Calculated properties

With PET-OMat-S+D3(BJ) (machine-learned potential), we obtain for Sn2Ti2S7Se in P3m1 a formation energy per atom of -0.91 eV per atom.
Calculations on AlBNAs in P3m1 with SevenNet-l3i5 (machine-learned potential) (remark: doubtful: it includes the strain energy of another functional's geometry) yield a formation energy per atom of -0.08 eV per atom.
With PBEsol, we obtain for B1 RbBr (-1% uniaxial strain parallel to [001]) an electron effective mass m* of 0.37 m₀.
With r2SCAN, we obtain for trigonal MgZn2SSe2 in #156 (constrained to the CdZn2SSe2 lattice) an average nearest-neighbor distance of 2.443 angstrom and an average distance from the Mg site to its 4 nearest neighbors of 2.511 angstrom.
Calculations on tetragonal TiVMnFe in #99 (under an applied pressure of 2.5 GPa) with PBEsol yield a calculated energy gap of 0.00 eV.
Calculations on orthorhombic ordered Cd0.2Hg0.8S0.2Se0.8 in #44 with PBEsol yield a cell volume per atom of 28.3 Å3/atom.
Calculations on tetragonal LiAgO in #111 with PBE yield a formation energy per atom of -0.88 eV per atom.
With PET-OMat-S (machine-learned potential), we obtain for VMnB4 in Pmmm a modulus of rigidity (Hill average) of 198.8 GPa, a VRH-averaged elastic modulus E of 481.4 GPa and a maximum phonon frequency at Γ (simulation cell) of 933.2 cm⁻¹.